Calculated properties

- monoclinic Pb4HgTe5 (lead mercury telluride) (C2/m): GGA-PBEsol formation energy from the elements -0.29 eV/atom
- orthorhombic NaBa2Sr2B3N6 (Fmmm), on the lattice of NaSr2Pb2B3N6: rev-vdW-DF2 calculated E_gap 1.94 eV
- Ca2RuO4 (I4/mmm): r²SCAN power reflection coefficient at 589 nm 5.703 %, n(589 nm) 1.585, Im(ñ) at 589 nm 0.203, n(193 nm) 2.645, Im(ñ) at 193 nm 0.938
- hexagonal HfSb (hafnium antimonide) (P63/mmc): SCAN (remark: doubtful: it includes the strain energy of another functional's geometry) formation energy from the elements -0.46 eV/atom
- monoclinic Cs4CdZnPb2 intermetallic (C2/m): LDA (remark: doubtful: it includes the strain energy of another functional's geometry) formation energy from the elements -0.16 eV/atom
- trigonal PbFe2Cl6 (lead iron chloride) (P-31m): TASK DOS near EF (about ±0.2 eV) 1.063 states/eV per atom, spin polarisation in the vicinity of the Fermi level -100 %, largest single-site spin moment (m_max) 3.699 μB
- Hf4MnPd3 (P4/mmm): GGA-PBEsol DOS near EF (about ±0.2 eV) 0.792 states/eV per atom
- orthorhombic FeCo4Ni3 intermetallic (Pmm2): GGA-PBEsol formation energy from the elements 0.01 eV/atom
- orthorhombic Li2FeAlO4 (lithium iron aluminum oxide) (Pmn21): rSCAN volume 10.4 A^3/atom
- Ca8BiPTe4Br2 (C222): HSE calculated minimum vertical band gap 1.406 eV, harmonic mean of the directional hole effective masses 0.394 m₀
- monoclinic Cr3W6Re2 intermetallic (C2/m): GGA-PBEsol bulk modulus B 317 GPa
- rhombohedral Ca2LaBiO6 (calcium lanthanum bismuth oxide) (R-3): WC (remark: doubtful: it includes the strain energy of another functional's geometry) formation energy from the elements -2.43 eV/atom